Rh<sub>3</sub>NiV<sub>2</sub> [Cmmm, no. 65]; r²SCAN; spontaneous magnetization 0.19 T; spin polarization at E<sub>F</sub> 49 %
ScHfCu2Ge2 [P3m1]; r²SCAN; DOS at E<sub>F</sub> with SOC 0.38 per eV per atom
Sc6SiS4 [Cmcm]; r²SCAN; Fermi-level DOS projected onto Sc 3d orbitals (per eV per Sc atom) 0.86; Fermi-level DOS projected onto Si 3p orbitals (per eV per Si atom) 0.11; Fermi-level DOS projected onto S 3p orbitals (per eV per S atom) 0.052
Ni<sub>2</sub>Y<sub>8</sub>S [C2/m, no. 12]; r²SCAN; mean Bader charge on yttrium atoms 0.86 e; mean Bader charge on nickel atoms -2.57 e; mean Bader charge on sulfur atoms -1.77 e